[LDA] monoclinic GePbSi2C3Sn in Cm (remark: doubtful: it includes the strain energy of another functional's geometry): E_mix (ref. GeSi3C3Sn and GePb3C3Sn, both Cm) = 57.03 meV per atom